Simulation summary

formula, symmetry, case, functional, remark, isotropic ⁴³Ca hyperfine coupling a [MHz], anisotropic ⁴³Ca hyperfine constant b (A∥ = a + 2b) [MHz]
α-aluminum oxide, -, "Ca-for-Al substitution paired with an Al vacancy defect, charge -3, spin 1/2, about C1 symmetry, nucleus: Ca with 6 O at 2.07 to 2.35 Å, part of the defect, 2.07 Å from the atom with the most spin", PBEsol on HSE06 geometries, the isotropic part lacks core polarization, -13.0, -4.10
monoclinic HfO2, P21/c, "Ca on Hf's site next to interstitial Cu, charge +2, spin 1/2, about C1 symmetry, nucleus: Ca with 7 O at 2.18 to 2.39 Å and 1 Cu at 2.56 Å, part of the defect, 2.37 Å from the atom with the most spin", DD-PBE0 on HSE06 geometries, the isotropic part lacks core polarization, -2.60, -1.40